Computed values

crystal & symmetry & method & density [g/cm3] & nearest-neighbor distance averaged over all atoms [Å] & unit-cell parameter a [Å] & b-axis lattice constant [Å] & cell length c [Å] & conventional-cell β [°] \\
\hline
Pd2Rh2Ni & Cm & r²SCAN & 11.40 & 2.650 & 8.527 & 3.795 & 6.035 & 134.6 \\